Computed values

crystal; space group; theory; site moments (Yb) [μB]; site moments (Ni) [μB]
monoclinic Yb2Be2NiSi2O10; P21/c, No. 14; r2SCAN+U; 0.93; -1.69